DFT results

Calculations on electrons in Sb2Te2S (space group R-3m) with r2SCAN + spin-orbit coupling (remark: The undoped crystal's own electrons and holes change the coefficient by 10 μV/K or more up to 10¹⁸ per cm³ at 300 K, up to 10¹⁹ at 600 K and up to 10¹⁹ at 900 K, and the second set's often at heavier doping and lower temperature too. Those values hang on the gap, and on giving electrons and holes the same relaxation time. r2SCAN usually makes a gap too narrow. HSE06 gives these bands a gap of 0.15 eV) yield a 300 K Seebeck coefficient when doped to 1e+18 carriers per cubic centimeter of -154 μV K⁻¹, a 300 K Seebeck coefficient when doped to 1e+19 carriers per cubic centimeter of -95 μV K⁻¹ and a 300 K Seebeck coefficient when doped to 1e+20 carriers per cubic centimeter of -53 μV K⁻¹. Calculations on holes in Li3NdSb2 (space group P-3m1) with r2SCAN + spin-orbit coupling (remark: The undoped crystal's own electrons and holes change the coefficient by 10 μV/K or more up to 10¹⁹ per cm³ at 300 K, up to 10²⁰ at 600 K and up to 10²⁰ at 900 K, and the second set's often at heavier doping and lower temperature too. Those values, of which some even have their sign reversed, hang on the overlap, and on giving electrons and holes the same relaxation time. r2SCAN can close a real gap. In the DFT code and without spin-orbit coupling, HSE06 gives these bands a gap of 0.07 eV) yield a 300 K Seebeck coefficient when doped to 1e+18 carriers per cubic centimeter of -37 μV K⁻¹, a 300 K Seebeck coefficient when doped to 1e+19 carriers per cubic centimeter of -29 μV K⁻¹, a 300 K Seebeck coefficient when doped to 1e+20 carriers per cubic centimeter of 48 μV K⁻¹ and a 300 K Seebeck coefficient when doped to 1e+21 carriers per cubic centimeter of 21 μV K⁻¹. Calculations on hole-type charge carriers in Cu₂GaAlSe₄ (space group I4̄) with r2SCAN + spin-orbit coupling (remark: The undoped crystal's own electrons and holes change the coefficient by 10 μV/K or more up to 10¹⁸ per cm³ at 900 K, and the second set's often at heavier doping and lower temperature too. Those values hang on the gap, and on giving electrons and holes the same relaxation time. r2SCAN usually makes a gap too narrow. HSE06 gives these bands a gap of 1.73 eV) yield a 300 K Seebeck coefficient when doped to 1e+18 carriers per cubic centimeter of 496 μV K⁻¹, a 300 K Seebeck coefficient when doped to 1e+19 carriers per cubic centimeter of 308 μV K⁻¹, a 300 K Seebeck coefficient when doped to 1e+20 carriers per cubic centimeter of 164 μV K⁻¹ and a 300 K Seebeck coefficient when doped to 1e+21 carriers per cubic centimeter of 76 μV K⁻¹. With HSE06 + spin-orbit coupling, we obtain for electrons in wolframite-type ScTaO4 (space group P2/c) a 300 K Seebeck coefficient when doped to 1e+18 carriers per cubic centimeter of -732 μV K⁻¹, a 300 K Seebeck coefficient when doped to 1e+19 carriers per cubic centimeter of -534 μV K⁻¹, a 300 K Seebeck coefficient when doped to 1e+20 carriers per cubic centimeter of -339 μV K⁻¹ and a 300 K Seebeck coefficient when doped to 1e+21 carriers per cubic centimeter of -166 μV K⁻¹. With HSE06 + spin-orbit coupling, we obtain for n-type carriers in Ba₂Pd(AsO₄)₂ (space group C2/m) a 300 K Seebeck coefficient when doped to 1e+18 carriers per cubic centimeter of -704 μV K⁻¹, a 300 K Seebeck coefficient when doped to 1e+19 carriers per cubic centimeter of -506 μV K⁻¹, a 300 K Seebeck coefficient when doped to 1e+20 carriers per cubic centimeter of -307 μV K⁻¹ and a 300 K Seebeck coefficient when doped to 1e+21 carriers per cubic centimeter of -103 μV K⁻¹. With r2SCAN + spin-orbit coupling, we obtain for n-type carriers in PtGeSe (space group Pca2₁) (remark: The undoped crystal's own electrons and holes change the coefficient by 10 μV/K or more up to 10¹⁸ per cm³ at 600 K and up to 10¹⁹ at 900 K, and the second set's often at heavier doping and lower temperature too. Those values hang on the gap, and on giving electrons and holes the same relaxation time. r2SCAN usually makes a gap too narrow. HSE06 gives these bands a gap of 0.86 eV) a 300 K Seebeck coefficient when doped to 1e+18 carriers per cubic centimeter of -363 μV K⁻¹, a 300 K Seebeck coefficient when doped to 1e+19 carriers per cubic centimeter of -189 μV K⁻¹, a 300 K Seebeck coefficient when doped to 1e+20 carriers per cubic centimeter of -70 μV K⁻¹ and a 300 K Seebeck coefficient when doped to 1e+21 carriers per cubic centimeter of -34 μV K⁻¹. With HSE06 + spin-orbit coupling, we obtain for electrons in CsAgBr2 (space group Cmcm) a 300 K Seebeck coefficient when doped to 1e+18 carriers per cubic centimeter of -347 μV K⁻¹, a 300 K Seebeck coefficient when doped to 1e+19 carriers per cubic centimeter of -163 μV K⁻¹ and a 300 K Seebeck coefficient when doped to 1e+20 carriers per cubic centimeter of -46 μV K⁻¹. With HSE06 + spin-orbit coupling, we obtain for n-type carriers in LiYS₂ (space group R3̄m) a 300 K Seebeck coefficient when doped to 1e+18 carriers per cubic centimeter of -514 μV K⁻¹, a 300 K Seebeck coefficient when doped to 1e+19 carriers per cubic centimeter of -317 μV K⁻¹, a 300 K Seebeck coefficient when doped to 1e+20 carriers per cubic centimeter of -139 μV K⁻¹ and a 300 K Seebeck coefficient when doped to 1e+21 carriers per cubic centimeter of -36 μV K⁻¹. With HSE06 + spin-orbit coupling, we obtain for hole-type charge carriers in Li₇Ge₂ (space group Cmmm) a 300 K Seebeck coefficient when doped to 1e+18 carriers per cubic centimeter of -3 μV K⁻¹, a 300 K Seebeck coefficient when doped to 1e+19 carriers per cubic centimeter of -3 μV K⁻¹, a 300 K Seebeck coefficient when doped to 1e+20 carriers per cubic centimeter of -4 μV K⁻¹ and a 300 K Seebeck coefficient when doped to 1e+21 carriers per cubic centimeter of -6 μV K⁻¹. Calculations on hole-type charge carriers in Ti₂SnO₆ (space group P3̄1m) with r2SCAN + spin-orbit coupling yield a 300 K Seebeck coefficient when doped to 1e+18 carriers per cubic centimeter of 652 μV K⁻¹, a 300 K Seebeck coefficient when doped to 1e+19 carriers per cubic centimeter of 454 μV K⁻¹, a 300 K Seebeck coefficient when doped to 1e+20 carriers per cubic centimeter of 257 μV K⁻¹ and a 300 K Seebeck coefficient when doped to 1e+21 carriers per cubic centimeter of 95 μV K⁻¹. Calculations on hole-type charge carriers in ordered GeSe₀.₈₇₅S₀.₁₂₅ (space group P1̄) with HSE06 + spin-orbit coupling yield a 300 K Seebeck coefficient when doped to 1e+18 carriers per cubic centimeter of 528 μV K⁻¹, a 300 K Seebeck coefficient when doped to 1e+19 carriers per cubic centimeter of 332 μV K⁻¹, a 300 K Seebeck coefficient when doped to 1e+20 carriers per cubic centimeter of 158 μV K⁻¹ and a 300 K Seebeck coefficient when doped to 1e+21 carriers per cubic centimeter of 39 μV K⁻¹. Calculations on n-type carriers in Ba₃Al₄O₉ (space group P1̄) with HSE06 + spin-orbit coupling yield a 300 K Seebeck coefficient when doped to 1e+18 carriers per cubic centimeter of -389 μV K⁻¹, a 300 K Seebeck coefficient when doped to 1e+19 carriers per cubic centimeter of -200 μV K⁻¹ and a 300 K Seebeck coefficient when doped to 1e+20 carriers per cubic centimeter of -61 μV K⁻¹. Calculations on hole-type charge carriers in ordered In₀.₈₇₅Al₀.₁₂₅As (space group F4̄3m) with HSE06 + spin-orbit coupling yield a 300 K Seebeck coefficient when doped to 1e+18 carriers per cubic centimeter of 458 μV K⁻¹, a 300 K Seebeck coefficient when doped to 1e+19 carriers per cubic centimeter of 264 μV K⁻¹, a 300 K Seebeck coefficient when doped to 1e+20 carriers per cubic centimeter of 106 μV K⁻¹ and a 300 K Seebeck coefficient when doped to 1e+21 carriers per cubic centimeter of 39 μV K⁻¹. Calculations on electrons in NaY(BH4)4 (space group Cmcm) with HSE06 + spin-orbit coupling yield a 300 K Seebeck coefficient when doped to 1e+18 carriers per cubic centimeter of -549 μV K⁻¹, a 300 K Seebeck coefficient when doped to 1e+19 carriers per cubic centimeter of -352 μV K⁻¹, a 300 K Seebeck coefficient when doped to 1e+20 carriers per cubic centimeter of -161 μV K⁻¹ and a 300 K Seebeck coefficient when doped to 1e+21 carriers per cubic centimeter of -41 μV K⁻¹. Calculations on electrons in NaGaH3BP2O10 (space group C2/c) with HSE06 + spin-orbit coupling yield a 300 K Seebeck coefficient when doped to 1e+18 carriers per cubic centimeter of -407 μV K⁻¹, a 300 K Seebeck coefficient when doped to 1e+19 carriers per cubic centimeter of -216 μV K⁻¹ and a 300 K Seebeck coefficient when doped to 1e+20 carriers per cubic centimeter of -69 μV K⁻¹. Calculations on holes in AgP3O8 (space group C2/m) with r2SCAN + spin-orbit coupling (remark: The holes are so heavy that they may hop rather than move in bands, which the calculation assumes) yield a 300 K Seebeck coefficient when doped to 1e+18 carriers per cubic centimeter of 819 μV K⁻¹, a 300 K Seebeck coefficient when doped to 1e+19 carriers per cubic centimeter of 621 μV K⁻¹, a 300 K Seebeck coefficient when doped to 1e+20 carriers per cubic centimeter of 422 μV K⁻¹ and a 300 K Seebeck coefficient when doped to 1e+21 carriers per cubic centimeter of 223 μV K⁻¹.